Simulation summary

When ruthenium diffusing interstitially in hexagonal NbN (P-6m2, #187) is calculated with HSE06 on r2SCAN geometries (remark: not checked against measurements; a hybrid on so coarse a k-mesh is unreliable in a metal), the E_m in the (001) plane is 2.01 eV.